trigonal ordered CdBeS₀.₅Te₁.₅ (space group P3m1, no. 156)
functional: DFT (PBEsol)
E_f: -0.3 eV per atom

orthorhombic Zr-Rh-Pd-Ag compound ZrRhPdAg (space group Pmmm, no. 47)
functional: DFT (PBEsol)
remark: without LO-TO splitting
highest optical phonon frequency at Γ: 214 1/cm

orthorhombic tungsten titanium carbide W₃TiC₄ (space group Pmm2, no. 25)
functional: DFT (PBEsol)
e-ph coupling constant: 0.810
electron MFP at 300 K: 2.803 nm

hexagonal titanium vanadium molybdenum nitride Ti₂VMoN₄ (space group P6̄m2, no. 187)
functional: r²SCAN+SOC
calculated electronic band gap: 0.0 eV